Calculated properties

| Crystal | System | Method | Remark | Energy of mixing from Sb2S3 and Sb2Se3 as such sheets [meV/atom] |
|---|---|---|---|---|
| Sb4SeS5 | 2D sheet | DFT-r2SCAN | doubtful: it includes the strain energy of another functional's geometry | 1.855 |